Simulation summary

cubic yttrium sesquioxide (space group Ia-3, cubic), F–Si defect pair (F<sub>O</sub>–Si<sub>Y</sub>), charge -2, C1 symmetry, atom: the defect's Si, with 2 O as neighbours
functional: r2SCAN
remark: the structure may be metastable in r2SCAN
bond angle O-Si-O: 105 degrees